r2SCAN+rVV10 gives C14H17ClN2 (space group #2) a mean Bader charge (C) of 0.01 e, a mean Bader charge (H) of 0.13 e, a mean Bader charge (N) of -0.76 e and a mean Bader charge (Cl) of -0.76 e.

DFT (r2SCAN) gives cesium potassium gallium hydride (CsKGa2H8) (space group #148) a mean Bader charge (Cs) of 0.84 e, a mean Bader charge (K) of 0.86 e, a mean Bader charge (Ga) of 1.04 e and a mean Bader charge (H) of -0.47 e.

r2SCAN+rVV10 gives C7H12N2O2 (space group #2) a mean Bader charge (C) of 0.53 e, a mean Bader charge (H) of 0.12 e, a mean Bader charge (O) of -1.25 e and a mean Bader charge (N) of -1.31 e.

DFT (r2SCAN) gives intermetallic Sc3HfIr4 (space group #139) a mean Bader charge (Sc) of 1.64 e, a mean Bader charge (Hf) of 1.80 e and a mean Bader charge (Ir) of -1.68 e.

DFT (r2SCAN) gives YPd5Ga2 (space group Immm) a mean Bader charge (Y) of 1.83 e, a mean Bader charge (Pd) of -0.54 e and a mean Bader charge (Ga) of 0.43 e.

r2SCAN+rVV10 gives rubidium lithium cerium selenide (Rb2Li2CeSe4) (space group #12) a mean Bader charge (Rb) of 0.80 e, a mean Bader charge (Li) of 0.87 e, a mean Bader charge (Ce) of 1.85 e and a mean Bader charge (Se) of -1.30 e.

DFT (r2SCAN) predicts that intermetallic HfTa2 (space group #194) has a mean Bader charge (Hf) of 1.23 e and a mean Bader charge (Ta) of -0.61 e.

DFT (r2SCAN) gives zinc lead phosphide (ZnPbP14) (space group #62) a mean Bader charge (Zn) of 0.69 e, a mean Bader charge (Pb) of 0.84 e and a mean Bader charge (P) of -0.11 e.